compound  symmetry  case  method  remark  TS energy for N2 bond scission calculated with the r2SCAN meta-GGA [eV]
hexagonal GaHf3N2(10-10) surface  P63/mmc, hexagonal  -  r²SCAN  on (10−10), next to Ga and Hf, at a higher saddle than the lowest, with the bond at 1.60 Å  0.72
orthorhombic NiB(100) surface  Cmcm, orthorhombic  -  r²SCAN  on (100), next to B and Ni, at a higher saddle than the lowest, with the bond at 1.20 Å  1.017
theta-CuAl2  I4/mcm  (110) surface  r²SCAN  on the second side of (110), nearest to Al, at a higher saddle than the lowest, with the bond at 1.23 Å  0.985